We ran DFT-r2SCAN on chlorine incorporated on the fluorine sublattice (ClF) in ZnPbRb2F6 (Fm-3m, no. 225) (1 in 24) and found that its mean dopant–nearest-neighbour distance is 2.253 angstrom and its volume change per atom is 2.928 %.
We ran PBEsol+DMFT on Al2CrNb3C2 (P3m1, no. 156) and found that its largest paramagnetic-state d-shell local moment at long times is 0.320 μB, its largest instantaneous d-electron local moment is 1.972 μB and its quasiparticle mass enhancement 1/Z is 1.184.
When GaIn4AlSe6 (Cm, no. 8) is calculated with PET-OMAD-S+D3(BJ) (machine-learned potential), the enthalpy of formation is -0.47 eV/atom.
We ran DFT-r2SCAN on RhTaP(001) (Pnma, no. 62) (10.7 Å film) and found that its workfunction is 4.35 eV.
When K2SeSO8 (P1) is calculated with DFT-PBEsol, the bulk modulus K is 17 GPa.
We ran EAM (force field) on Mo7W5 (C2/m, no. 12) and found that its volume is 15.8 A^3/atom.
When Ag2Mg2SrBa (Fmm2, no. 42) is calculated with r²SCAN+rVV10, the density of electronic states g(E) within roughly 0.4 eV on either side of the Fermi level is 0.618 states/eV per atom.
We ran PET-OMat-S (machine-learned potential) on Al2MnTi (P4/mmm, no. 123) and found that its lowest q = 0 optical phonon frequency ν_opt (minus sign if imaginary) is 175.6 cm⁻¹.
When gold incorporated on the gallium sublattice (AuGa) (2-fold site) in Ga3Fe (P42/mnm, no. 136) (8.33% Au) is calculated with DFT (LDA) (remark: doubtful: the moment doesn't fit the electron count, so bands are partly filled on this k-mesh), the calculated energy gap between occupied and unoccupied states is 0.000 eV.
We ran vdW-DF3-opt2 on In4Cu2Sr3 (C2/m, no. 12) and found that its density of electronic states g(E) within roughly 0.2 eV on either side of the Fermi level is 0.511 states/eV per atom.
When selenium incorporated on the bromine sublattice (SeBr) in Y2O2BrI (P4mm, no. 99) (1 in 4) is calculated with r²SCAN+D3(BJ), the unit-cell edge length a is 3.888 angstrom, the unit-cell edge length c is 8.625 angstrom, the average bond length at the dopant site (8 nearest neighbors) is 3.173 angstrom and the volume change per atom is -1.020 %.
We ran DFT-r2SCAN on Al2In3P5(100) (C2, no. 5) (13.5 Å film) and found that its mean nearest-neighbour distance is 2.419 angstrom, its film thickness measured between the outermost atomic centers is 12.73 angstrom and its minimum distance between any two atoms is 2.277 angstrom.
When InGeTe3 (P-31m, no. 162) is calculated with r²SCAN+D3(BJ), the unit-cell edge length a is 7.145 angstrom, the unit-cell edge length c is 7.225 angstrom, the density is 5.930 g/cc, the mean nearest-neighbour distance is 2.627 angstrom and the mean layer spacing is 7.225 angstrom.
When a (0001) film of Li (about 15 Å thick, with Mn for the outermost Li) is calculated with DFT (LDA) (remark: doubtful), the workfunction is 3.92 eV.
We ran DFT-r2SCAN on In substituting for Ag in SrAg3Al2 (P6/mmm) (1 in 18) and found that its unit-cell edge length a is 5.801 angstrom, its unit-cell edge length c is 4.268 angstrom, its average bond length at the dopant site (8 nearest neighbors) is 2.891 angstrom and its volume change per atom is 0.821 %.
We ran DFT-PBEsol on Bi3Sb3Te8 (C2/m) and found that its density of electronic states g(E) within roughly 0.4 eV on either side of the Fermi level is 0.373 states/eV per atom and its mixing enthalpy with respect to Cmmm Bi3Te4 and Cmmm Sb3Te4 is -5.784 meV/atom.
We ran DFT-HSE06 on the (110) surface of Mg2PdBi (P4/mmm) (7.0 Å film) (remark: doubtful: it includes the strain energy of another functional's geometry) and found that its surface formation energy is 0.59 J/m2.
When In2Zr(001) (I41/amd, no. 141) (13.6 Å film) is calculated with r²SCAN+SOC, the calculated E_gap is 0.00 eV.
When bismuth incorporated on the titanium sublattice (BiTi) (8-fold site) in Mn5Si3-type Ti5Si3 (1 in 30) is calculated with DFT (LDA), the density of electronic states g(E) within roughly 0.4 eV on either side of the Fermi level is 0.788 states/eV per atom.
We ran r²SCAN+D3(BJ)-ATM on AlCd2AgSe4 (I-42m, no. 121) (remark: doubtful) and found that its hole eff. mass (directional harmonic avg.) is 0.455 m0.
When Si5Ge2CSn2 (Cm, no. 8) is calculated with DFT-r2SCAN, the density is 4.297 g/cc, the mean nearest-neighbour distance is 2.242 angstrom, the unit-cell edge length a is 12.73 angstrom, the b-axis length is 3.898 angstrom, the unit-cell edge length c is 9.493 angstrom and the cell angle beta (conventional cell) is 118.6 °.
We ran DFT (LDA) on ZnMg2S2Se(100) (Cmc21, no. 36) (11.9 Å film) and found that its valence band maximum below the vacuum level is 6.14 eV.
When Ga5InNP4As (R3, no. 146) is calculated with DFT-PBEsol, the enthalpy of formation is -0.29 eV/atom.
When MoPt3 (P63/mmc) is calculated with DFT (LDA), the calculated E_gap is 0.00 eV.
We ran PBEsol+D3(BJ) on the (010) surface of Ag2GeTe3 (Cmc21) (11.4 Å film) and found that its electron affinity χ is 4.56 eV.
We ran DFT-HSE06 on B substituting for C (site 4 of 6) in Zr2Ta2AlC3 (P3m1) (1 in 24) and found that its density of electronic states g(E) within roughly 0.4 eV on either side of the Fermi level is 0.238 states/eV per atom.
When Ga3YN4 (Pmm2, no. 25) is calculated with DFT-r2SCAN, the unit-cell edge length a is 3.317 angstrom, the b-axis length is 6.792 angstrom, the unit-cell edge length c is 4.581 angstrom, the density is 5.697 g/cc, the mean nearest-neighbour distance is 1.992 angstrom and the mean bond length at the N site for 3-fold coordination is 1.995 angstrom.
We ran DFT-PBEsol on Pr2O2Te(100) (I4/mmm, no. 139) (5.9 Å film) and found that its total magnetic moment per atom is 0.80 μB/atom.
When a two-dimensional crystal of V2PtTe6 is calculated with DFT-PBEsol, the density of electronic states g(E) within roughly 0.4 eV on either side of the Fermi level is 0.617 states/eV per atom, the spin polarization P close to the Fermi level is -16.49 % and the largest on-site spin moment is 0.588 μB.
We ran DFT-HSE06 on zinc incorporated on the tin sublattice (ZnSn) in hexagonal SnMn3 (1 in 6) (remark: doubtful: it includes the strain energy of another functional's geometry) and found that its energy of substitution is 0.32 eV.
We ran DFT-PBEsol on a neutral arsenic vacancy (VAs) (7-fold site) in Cd2Ba2As3 (C2/m, no. 12) (42-atom cell, from the pure elements) and found that its formation enthalpy is 2.30 eV.
We ran DFT-PBEsol on RuY3Ba (P63/mmc, no. 194) and found that its elastic stiffness c33 is 70.41 GPa, its elastic stiffness c44 is 20.45 GPa, its ν (Hill average) is 0.217, its longitudinal sound speed in the polycrystalline material is 3.374 km/s, its polycrystalline shear wave velocity is 2.029 km/s and its Debye temperature from elastic constants is 211.0 K.